Calculated properties

ScF$_3$(100) at its fivefold site, top Sc atom (originally bonded to 5 F) carrying 3 dmae (the surface has 3 F fewer; dmae = 2-dimethylaminoethoxide), cell area 1.62 nm²; r2SCAN+rVV10 (remark: crowded by its periodic images; includes a rearrangement of the surface); Bader net atomic charge (NAC) of Sc: 2.21 e; Q$_{Bader}$(ligands, total): -1.78 e; outward movement of the Sc atom: 0.11 Å; minimum bond length of the Sc atom to the surface: 2.02 Å; number of bonds still linking the Sc atom to the surface: 3
YAl$_3$N$_4$ [Cm], $\mathrm{Sc_{Al}}$ center, chemically ordered alloy, 2a site, 4 N neighbors, mean bond length 1.95 Å; DFT-r2SCAN; QTAIM charge of the Sc atom with the defect in the 0 charge state: 1.89 e
Ga$_7$AlAs$_8$ [F-43m], $\mathrm{Sc_{Ga}}$ center, ordered alloy, 24g, As×4 at 2.46 Å on average; DFT-r2SCAN; QTAIM charge of the Sc atom with the defect in the 0 charge state: 1.67 e